Computed values

Within rev-vdW-DF2, AlCl₆Co (C2/m, No. 12) (remark: doubtful) is found to have an electron effective mass of 5.91 m_e.
Within OFR2, BeCaFeO₆Sr (F-43m, No. 216) is found to have a magnetic moment of 0.40 μB/atom.
La6Co2Pt (P-31m) was studied in SOGGA, where its volume equals 30.1 Å³/atom.
Pt4In (Imma) was studied in PBEsol+SOC (remark: doubtful), where its density of states within about 0.2 eV of the Fermi level equals 0.631 states/eV per atom.